Simulation summary

Calculations on As on Zn's site in ZnInGaO4 (R3m) (ordered model, charge +3, no free-carrier scattering, 1e20 defects/cm³) with r2SCAN + T-matrix and Boltzmann transport (remark: this method missed its lab check on dopants that give free carriers; the defect's scattering is probably a little low; the real, disordered material conducts heat much less well) yield a ⟨τ_ph-def⁻¹⟩ at 0.5 THz of 0.16 ns⁻¹, a ⟨τ_ph-def⁻¹⟩ at 1 THz of 3.2 ns⁻¹, a ⟨τ_ph-def⁻¹⟩ at 1.5 THz of 27 ns⁻¹, a ⟨τ_ph-def⁻¹⟩ at 2 THz of 140 ns⁻¹, a ⟨τ_ph-def⁻¹⟩ at 3 THz of 88 ns⁻¹ and a ⟨τ_ph-def⁻¹⟩ at 4 THz of 120 ns⁻¹. Calculations on a Ru(C) center in 4H-silicon carbide (4H polytype, quasi-cubic (k) C site, neutral, 1e20 defects/cm³) with r2SCAN + T-matrix and Boltzmann transport (remark: this method missed its lab check) yield a ⟨τ_ph-def⁻¹⟩ at 2 THz of 4.8 ns⁻¹, a ⟨τ_ph-def⁻¹⟩ at 3 THz of 150 ns⁻¹, a ⟨τ_ph-def⁻¹⟩ at 4 THz of 72 ns⁻¹, a ⟨τ_ph-def⁻¹⟩ at 6 THz of 37 ns⁻¹, a ⟨τ_ph-def⁻¹⟩ at 8 THz of 120 ns⁻¹ and a ⟨τ_ph-def⁻¹⟩ at 12 THz of 120 ns⁻¹. With HSE06 (partly with r2SCAN force constants) + T-matrix and Boltzmann transport, we obtain for an Y(Ga) center in α-gallium oxide (R-3c) (neutral, 1e20 defects/cm³) (remark: the same calculation in r2SCAN missed its lab check) a ⟨τ_ph-def⁻¹⟩ at 1.5 THz of 0.91 ns⁻¹, a ⟨τ_ph-def⁻¹⟩ at 2 THz of 3.5 ns⁻¹, a ⟨τ_ph-def⁻¹⟩ at 3 THz of 53 ns⁻¹, a ⟨τ_ph-def⁻¹⟩ at 4 THz of 80 ns⁻¹, a ⟨τ_ph-def⁻¹⟩ at 6 THz of 39 ns⁻¹ and a ⟨τ_ph-def⁻¹⟩ at 8 THz of 90 ns⁻¹. Calculations on a Zn(i) center in diamond (carbon) (neutral, 1e20 defects/cm³) with HSE06 (partly with r2SCAN force constants) + T-matrix and Boltzmann transport (remark: the same calculation in r2SCAN missed its lab check; from a small supercell, whose images affect the defect strongly) yield a ⟨τ_ph-def⁻¹⟩ at 4 THz of 3.1 ns⁻¹, a ⟨τ_ph-def⁻¹⟩ at 6 THz of 79 ns⁻¹, a ⟨τ_ph-def⁻¹⟩ at 8 THz of 530 ns⁻¹, a ⟨τ_ph-def⁻¹⟩ at 12 THz of 200 ns⁻¹, a ⟨τ_ph-def⁻¹⟩ at 16 THz of 200 ns⁻¹ and a ⟨τ_ph-def⁻¹⟩ at 24 THz of 160 ns⁻¹.